Compound, Space group, Method, Imaginary dielectric function ε_2 (interband only) at 3 eV, Imaginary dielectric function ε_2 (interband only) at 5 eV
Pd8AlGe2, Immm, r2SCAN, 10, 6.1
Zr6MnSi2, P-62m, r2SCAN, 14, 9.6